Calculated properties

PBEsol gives a mercury-for-gold substitution (Hg_Au) (next to 4 In and 4 Sb) in trigonal BiIn3Au3Sb2 (space group P3m1, no. 156) (1 out of 12) a density of states within about 0.4 eV of the Fermi level of 0.431 states/eV per atom. r2SCAN gives In substituting for Mo in Mo4AlS8 (space group F-43m) (1 in 8) a density of states within about 0.4 eV of the Fermi level of 0.246 states/eV per atom, a spin polarisation near the Fermi level of -12.67 %, a net spin moment of the cell of 0.640 μB and a largest spin moment on one atom of 0.142 μB. r²SCAN+D3(BJ) gives rhombohedral Ti2C (space group R-3m, no. 166) a density of states within about 0.4 eV of the Fermi level of 0.640 states/eV per atom. PBEsol predicts that Nb substituting for Cu in θ-Al2Cu (space group I4/mcm) (6.25% Nb) has a density of states within about 0.4 eV of the Fermi level of 0.373 states/eV per atom. LDA predicts that a tin-for-gallium substitution (Sn_Ga) in triclinic GaMg (space group P-1, no. 2) (1 out of 16) has a density of states within about 0.4 eV of the Fermi level of 0.304 states/eV per atom. PBEsol+D3(BJ) predicts that rhombohedral GaAgMgBa (space group R3m, no. 160) has a density of states within about 0.4 eV of the Fermi level of 0.634 states/eV per atom. LDA predicts that a cadmium-for-aluminum substitution (Cd_Al) in tetragonal Al2YLa (space group P4/mmm, no. 123) (1 out of 16) has a density of states within about 0.4 eV of the Fermi level of 0.550 states/eV per atom. TASK predicts that a platinum-for-rhodium substitution (Pt_Rh) (next to 8 Al and 6 Ni) in tetragonal Al2NiRh (space group P4/mmm, no. 123) (with 8.33% platinum) has a density of states within about 0.4 eV of the Fermi level of 0.448 states/eV per atom. r²SCAN-L gives tetragonal Au2Nb3 (space group I4/mmm, no. 139) a density of states within about 0.4 eV of the Fermi level of 0.665 states/eV per atom. PBEsol gives neutral hydrogen in an interstitial position (H_i) in tetragonal Pt2NbMg (space group P4/mmm, no. 123) (supercell of 32 atoms) a density of states within about 0.4 eV of the Fermi level of 0.413 states/eV per atom. PBEsol predicts that an iridium-for-niobium substitution (Ir_Nb) in cubic AuNb3 (space group Pm-3n, no. 223) (1 out of 24) has a density of states within about 0.4 eV of the Fermi level of 1.088 states/eV per atom. r2SCAN predicts that a germanium-for-indium substitution (Ge_In) in orthorhombic In2Mg5Sr (space group Immm, no. 71) (1 out of 6) has a density of states within about 0.4 eV of the Fermi level of 0.341 states/eV per atom. r²SCAN+SOC predicts that a neutral V-on-Mo antisite (site 2 of 3) in TaVMo6 (space group P4/mmm) (32-atom cell) has a density of states within about 0.4 eV of the Fermi level of 0.522 states/eV per atom. mBEEF predicts that a neutral strontium self-interstitial (Sr_i) in tetragonal YSr4Se5 (space group I4/m, no. 87) (supercell of 30 atoms) has a density of states within about 0.4 eV of the Fermi level of 0.325 states/eV per atom. optPBE-vdW predicts that tetragonal GaCu2Mn (space group P4/mmm, no. 123) has a density of states within about 0.4 eV of the Fermi level of 0.474 states/eV per atom and a largest spin moment on one atom of 2.972 μB. r²SCAN+rVV10 gives CaF2-type CoSi2 a density of states within about 0.4 eV of the Fermi level of 0.358 states/eV per atom. AM05 predicts that TaMnNi6 (space group P4/mmm) has a density of states within about 0.4 eV of the Fermi level of 0.627 states/eV per atom, a spin polarisation near the Fermi level of 21.03 % and a largest spin moment on one atom of 3.379 μB. PBEsol gives a chlorine-for-tellurium substitution (Cl_Te) (8-fold site) in orthorhombic Au2Y7Te2 (space group Imm2, no. 44) (1 out of 6) a density of states within about 0.4 eV of the Fermi level of 0.971 states/eV per atom. PBEsol gives a neutral strontium self-interstitial (Sr_i) in trigonal Rh2SrO6 (space group P-31m, no. 162) (supercell of 27 atoms) a density of states within about 0.4 eV of the Fermi level of 0.719 states/eV per atom, a spin polarisation near the Fermi level of -3.35 %, a net spin moment of the cell of 2.32 μB and a largest spin moment on one atom of 0.253 μB. r²SCAN-L gives an antimony-for-tellurium substitution (Sb_Te) (next to 1 Nb and 2 W) in orthorhombic MoW2NbTe8 (space group Pmm2, no. 25) (1 out of 16) a density of states within about 0.4 eV of the Fermi level of 0.379 states/eV per atom. r²SCAN+SOC gives a neutral copper vacancy (V_Cu) (site 3 of 5) in monoclinic Cu8AgNiPt2 (space group P2/m, no. 10) (supercell of 24 atoms) a density of states within about 0.4 eV of the Fermi level of 0.594 states/eV per atom. PBEsol predicts that trigonal Al2Co8MoNb (space group P3m1, no. 156) has a density of states within about 0.4 eV of the Fermi level of 1.313 states/eV per atom, a spin polarisation near the Fermi level of -7.18 % and a largest spin moment on one atom of 0.711 μB. HSE06 gives neutral hafnium on the tantalum site (Hf_Ta) in hexagonal TaZr2HfN4 (space group P-6m2, no. 187) (supercell of 32 atoms) a density of states within about 0.4 eV of the Fermi level of 0.255 states/eV per atom. PBEsol gives a neutral scandium vacancy (V_Sc) (next to 6 Al, 2 In and 6 Sc) in orthorhombic Al5InSc6 (space group Immm, no. 71) (supercell of 24 atoms) a density of states within about 0.4 eV of the Fermi level of 0.620 states/eV per atom. r2SCAN predicts that trigonal V4CP2N (space group P-3m1, no. 164) has a density of states within about 0.4 eV of the Fermi level of 0.599 states/eV per atom. BLYP gives trigonal Cu2MgSrSi2 (space group P-3m1, no. 164) a density of states within about 0.4 eV of the Fermi level of 0.401 states/eV per atom. r²SCAN+SOC gives a neutral Mg-on-Ca antisite in Ca3Mg2Au3 (space group P63/mcm) (32-atom cell) a density of states within about 0.4 eV of the Fermi level of 0.476 states/eV per atom. HSE06 gives a tin-for-ruthenium substitution (Sn_Ru) in orthorhombic RuB2 (1 out of 8) a density of states within about 0.4 eV of the Fermi level of 0.215 states/eV per atom. r2SCAN predicts that a platinum-for-cobalt substitution (Pt_Co) (site 1 of 3) in monoclinic Co5IrSc6 (space group C2/m, no. 12) (1 out of 15) has a density of states within about 0.4 eV of the Fermi level of 0.428 states/eV per atom, a spin polarisation near the Fermi level of 2.40 % and a largest spin moment on one atom of 1.173 μB. PBEsol predicts that monoclinic ZrSiP2 (space group Pm, no. 6) has a density of states within about 0.4 eV of the Fermi level of 0.084 states/eV per atom, a shear modulus (Hill average) of 90.03 GPa, a Young's modulus (Hill average) of 218.5 GPa and a Poisson's ratio (Hill average) of 0.213. r²SCAN+rVV10 predicts that Fe substituting for Co in W2IrCo (space group P4/mmm) (1 in 8) has a density of states within about 0.4 eV of the Fermi level of 0.554 states/eV per atom. PBEsol predicts that an antimony-for-silicon substitution (Sb_Si) (site 5 of 10) in monoclinic Si5C (space group Cm, no. 8) (with 10% antimony) has a density of states within about 0.4 eV of the Fermi level of 0.212 states/eV per atom.